Within DD-RSH-CAM, Mn on Si's site in Si2CN4 (Aea2) (remark: this method missed its lab check on levels) is found to have an E_ZPL (electron capture, initial charge -1) of 4.14 eV, a reorganisation energy λ for electron capture by a centre of charge -1 of 1.23 eV, a ⟨ħω⟩ (e⁻ capture, initial q = -1) of 103 meV, a classical electron capture barrier ΔE_b (initial charge -1) of 1.71 eV, an emission maximum assuming radiative electron capture by a center of charge -1 of 2.90 eV and a free-to-bound emission linewidth at 300 K (electron capture in charge state -1) of 0.86 eV.